DFT results

When InGa3P4 [R3m] (+3% biaxial strain in the (0001) plane) is calculated with GFN1-xTB (tight binding), the energy relative to the unstrained cell is 17.52 meV/atom and the mean in-plane stress, positive in tension is 3.864 GPa.
We ran PET-OMat-S+D3(BJ) (machine-learned potential) on CuGaW2O8 [P2] (+0.5% biaxial strain in the (010) plane) and found that its energy relative to the unstrained cell is 0.444 meV/atom and its mean in-plane stress, positive in tension is 1.293 GPa.
When ordered Ge$_{2.5}$Si$_{1.5}$C [No. 160] (-3% isotropic strain within the (0001) plane) is calculated with PBEsol (remark: doubtful), the energy relative to the unstrained cell is 16.48 meV/atom.
We ran PET-OMat-S (machine-learned potential) on elpasolite K$_2$NaAlF$_6$ (+1% isotropic strain within the (110) plane) and found that its energy relative to the unstrained cell is 0.766 meV/atom and its mean in-plane stress, positive in tension is 0.845 GPa.